* Ir2Sn3 (P-3m1), (01-11) surface: r2SCAN γ$_{surf}$ 0.63 J/m²
* gallium bismuth antimonide (Ga$_{4}$BiSb$_{3}$) (#31), (100)-oriented surface: r2SCAN γ$_{surf}$ 0.44 J/m²
* CsCu2Br3 (Cmcm), (201) surface: r2SCAN+rVV10 γ$_{surf}$ 0.25 J/m²
* iron dioxide (#136), (310)-oriented surface: r2SCAN γ$_{surf}$ 0.60 J/m²
* YIn11N12 (Cmc21), (100) surface: r2SCAN+rVV10 γ$_{surf}$ 1.66 J/m²
* Cr$_{9}$C$_{7}$N$_{2}$ (#187), (60$\bar{6}$1)-oriented surface, non-spin-polarized: r2SCAN γ$_{surf}$ 3.53 J/m²
* La4O (Pm-3m), (211) surface: r2SCAN+rVV10 γ$_{surf}$ 0.94 J/m²
* calcium nickel oxide (CaNiO$_{3}$) (#63), (112)-oriented surface, non-spin-polarized: r2SCAN γ$_{surf}$ 1.59 J/m²
* La$_{2}$Si$_{2}$N$_{4}$S (#4), (201)-oriented surface: PBEsol γ$_{surf}$ 1.09 J/m²
* Mo5Ru (P-3m1), (02-21) surface: r2SCAN+rVV10 γ$_{surf}$ 3.33 J/m²
* ordered Hg$_{0.5}$Zn$_{0.5}$S (#122), (110)-oriented surface: r2SCAN γ$_{surf}$ 0.38 J/m²
* HfZrRuPtSb2 (Pmm2), (111) surface: r2SCAN (remark: may be polar) γ$_{surf}$ 1.85 J/m²
* In-Bi compound In$_{4}$Bi$_{3}$ (#63), (151)-oriented surface: r2SCAN+rVV10 (remark: perhaps lowered by a distortion) γ$_{surf}$ 0.53 J/m²
* Cs2RbAsTe3 (C2/c), (110) surface: r2SCAN+rVV10 γ$_{surf}$ 0.24 J/m²
* iron tin sulfide (Fe$_{2}$SnS$_{4}$) (#111), (211)-oriented surface: r2SCAN γ$_{surf}$ 0.45 J/m²
* nickelous fluoride (#60), (111)-oriented surface: r2SCAN γ$_{surf}$ 0.81 J/m²
* Cu$_{2}$B$_{2}$TeSe$_{3}$ (#4), (100)-oriented surface: r2SCAN γ$_{surf}$ 0.21 J/m²
* HgZn3Sb8 (P21), (013) surface: r2SCAN+rVV10 (remark: may be polar) γ$_{surf}$ 0.51 J/m²
* zirconium nitride (Zr$_{6}$N$_{5}$) (#12), (101)-oriented surface: r2SCAN γ$_{surf}$ 1.63 J/m²
* ordered Hg$_{0.5}$Cd$_{0.5}$Te (#122), (100)-oriented surface: r2SCAN γ$_{surf}$ 0.23 J/m²
* yttrium tantalum oxide (Y$_{6}$TaO$_{12}$) (#148), (0001)-oriented surface: r2SCAN γ$_{surf}$ 0.90 J/m²
* Sr$_{4}$Sb$_{2}$Se (#9), (010)-oriented surface: r2SCAN+rVV10 γ$_{surf}$ 0.84 J/m²
* SiSeS (#59), (001)-oriented surface: r2SCAN+rVV10 γ$_{surf}$ 0.14 J/m²
* potassium tin bromide (KSn$_{2}$Br$_{5}$) (#140), (103)-oriented surface: r2SCAN+rVV10 γ$_{surf}$ 0.21 J/m²